{"compound": "SiO2 (amorphous, surface OH: 4.1 nm⁻²)", "system": "band of the O-H stretch of OH bonded to Si (one mode per cell) at the reacting site after the step O-H* + O-Ru(EtCp)* → (O)2Ru* + EtCpH (earlier: Ru(EtCp)(dmpd) binds at O-H and loses dmpd as Hdmpd; dmpd = 2,4-dimethylpentadienyl), 1.5 nm² cell", "method": "rev-vdW-DF2", "remark": "not checked against measurements; one small patch, and a learned potential made the glass; the product may have lower forms", "infrared intensity (per cell, field normal to the surface) [km/mol]": 2.2}